Computed values

When PdHg$_{2}$F$_{8}$ (C2/m) is calculated with HSE06, the calculated E$_{g}$ (direct) is 3.32 eV, the calculated E$_{gap}$ with SO coupling is 3.16 eV and the calculated minimum vertical band gap in the presence of SOC is 3.23 eV.
When Bi$_{4}$Sn$_{3}$ (P$\bar{4}$3m) is calculated with r²SCAN+rVV10, the ΔH$_{f}$ is 0.1 eV atom⁻¹.
When Sn$_{3}$AlPt$_{2}$Ca$_{2}$ (Cm) is calculated with r2SCAN, the 5d-projected electron count per Pt site in the occupied bands is 9.1, the platinum 5d band centre (filled states only, Fermi level at zero) is -3.96 eV, the 3p-projected electron count per Al site in the occupied bands is 2.4, the aluminum 3p band centre (filled states only, Fermi level at zero) is -3.47 eV, the 5s-projected electron count per Sn site in the occupied bands is 1.5 and the tin 5s band centre (filled states only, Fermi level at zero) is -7.79 eV.
When Zn$_{4}$PtNiLa$_{2}$ (Amm2) is calculated with r2SCAN, the ΔH$_{f}$ is -0.6 eV atom⁻¹.
When CdFr$_{2}$Te$_{2}$ (Ibam) is calculated with r²SCAN+rVV10, the ΔH$_{f}$ is -1.0 eV atom⁻¹.
When C13H16N4O5 (Cc) is calculated with r²SCAN+rVV10, the E(VB) − E(VB−1) is 0.00 eV.
When InAu$_{3}$Ca$_{2}$ (Fmmm) is calculated with r2SCAN, the ħω_p is 4.92 eV, the RMS Fermi velocity is 6.85 ×10⁵ m/s, the ρ$_{0λ}$ product is 16.0 ×10⁻¹⁶ Ω m², the minimum plasma frequency is 4.79 eV, the Drude plasma energy (maximum over directions) is 5.04 eV and the ρ × λ (best axis) is 15.3 ×10⁻¹⁶ Ω m².
When ZnCu$_{16}$Y$_{2}$ (R3m) is calculated with r2SCAN, the density of states at the Fermi level is 0.44 per eV per atom.
When AlCuCoTa (F$\bar{4}$3m) is calculated with r2SCAN, the optical absorption per unit volume of a small spherical particle in water between 400 and 700 nm is 12 μm²/μm³ and the optical absorption per unit volume of a small spherical particle in water between 700 and 1350 nm is 3.3 μm²/μm³.
We ran r2SCAN on La$_{6}$N$_{3}$SeS$_{2}$ (C2/m) and found that its L* value is 37, its redness (a*) is 1, its b* (CIELAB color) is -25 and its CIELAB chroma C* is 25.
We ran r²SCAN shifted to the HSE06 gap with spin–orbit coupling on TlLuC$_{2}$O$_{6}$ (C2/c) and found that its energy at which direct absorption first reaches 1 per micrometre is 5.65 eV, its calculated absorption onset energy minus bandgap is 0.17 eV, its energy at which direct absorption first reaches 10 per micrometre is 5.75 eV, its coefficient of direct absorption for 589 nm light is 0.00 per μm and its ideal PCE at 0.5 μm absorber thickness (direct transitions only) is 0.0 %.
We ran r²SCAN+U on Fe$_{3}$Cr$_{2}$TiP$_{6}$O$_{24}$ (P1) and found that its stiffness matrix element C$_{24}$ is -21.3 GPa, its stiffness matrix element C$_{25}$ is 5.7 GPa, its stiffness matrix element C$_{26}$ is -23.4 GPa, its stiffness matrix element C$_{34}$ is -12.5 GPa, its stiffness matrix element C$_{35}$ is -18.5 GPa and its stiffness matrix element C$_{36}$ is -1.5 GPa.